Calculated properties

Task: estimate the result of a mean-field microkinetic model on RPBE//rev-vdW-DF2 (worse than guessing on published processes) for thermal ALD of Co on the Co(0001) surface from alternating pulses of Co$_{2}$(CO)$_{8}$ and 1,3-cyclohexadiene (CHD) (doses: 10 Pa for 2 s then 100 Pa for 10 s, with 5 s purges, chd: 1,3-cyclohexadiene) (remark: this model missed its lab check; the model has no sink for the precursor's carbon, so any that stays limits growth; saturation is unsure, as dense layers rebuild the surface; unlimited, CVD-like growth from an endless supply of gas, with solid C favoured; not yet steady).
Answer: net Co deposition per ALD cycle at 400 °C 83000 atoms/nm²

Task: estimate the result of a mean-field microkinetic model on optB88-vdW//rev-vdW-DF2 (worse than guessing on published processes) for thermal ALD, film: CoSi$_{2}$, starting surface: CoSi$_{2}$(110), mixed Co/Si termination, pulse sequence: Co(CO)$_{3}$(NO), SiCl$_{4}$, H$_{2}$ (doses: 10 Pa for 2 s then 100 Pa for 10 s then 100 Pa for 10 s, with 5 s purges) (remark: this model missed its lab check; the model has no sink for the precursor's carbon, so any that stays limits growth; saturation is unsure, as dense layers rebuild the surface; no growth of CoSi2, with solid Si3N4 favoured; that may be false, as this functional puts deposition too far uphill).
Answer: net Co deposition per ALD cycle at 100 °C 0.00 atoms/nm², net Si deposition per ALD cycle at 100 °C 0.00 atoms/nm², net Co deposition per ALD cycle at 300 °C 0.00 atoms/nm² and net Si deposition per ALD cycle at 300 °C 0.00 atoms/nm²